First-principles data

Formula & Symmetry & Method & Formation enthalpy [eV per atom] & experiment \\
\hline
Mg26SnAs18 & R-3m & r2SCAN+rVV10 & -0.72 & - \\
Cu16 N1 O7 & I-43m, #217 & r2SCAN & -0.38 & - \\
Ga1 Nb7 O12 & P1, #1 & r2SCAN & -2.39 & - \\
Ca12Ti11H2O33 & P1 & r2SCAN+U & -3.27 & - \\
C13 Fe4 O12 S4 & P-1, #2 & r2SCAN+rVV10 & -0.61 & - \\
Ba6 Nb3 O18 Ru2 Tl1 & P-3m1, #164 & r2SCAN+rVV10 & -2.70 & - \\
As2 Ir2 K1 & I4/mmm, #139 & r2SCAN & -0.55 & - \\
Al2 Co1 Mn1 O6 & R3, #146 & r2SCAN+U & -2.47 & - \\
ordered CoGe0.3Si0.7 & P2_1, #4 & r2SCAN & -0.33 & - \\
Bi6 S1 Te2 & P-3m1, #164 & r2SCAN+D4 & -0.18 & - \\
Ir1 P1 Ti1 & F-43m, #216 & r2SCAN & -1.06 & - \\
B1 Pd6 Zn2 & R-3, #148 & r2SCAN & -0.41 & - \\
Nb2O5 & Pmmn & rev-vdW-DF2 & -2.79 & Nb2O5 (phase not stated): formation enthalpy = -1940 kJ/mol (298 K) \\
Cs2 Ge2 Pt1 & Cmcm, #63 & r2SCAN+rVV10 & -0.22 & - \\
antiperovskite Mg3SbN & - & r2SCAN+rVV10 & -0.78 & - \\
Ag4 Ge1 In2 Mg13 Te20 & I-4, #82 & r2SCAN+rVV10 & -0.70 & - \\